DFT-r2SCAN gives Al substituting for Si at the Σ5 (210)[001] symmetric tilt grain boundary in fluorite NiSi2 (substituting for Si 2.0 Å from the boundary plane, one solute atom per 1.30 nm²) (remark: not checked against measurements) an impurity segregation energy with respect to a substitutional lattice site in bulk NiSi2 (negative if bound) of 0.16 eV.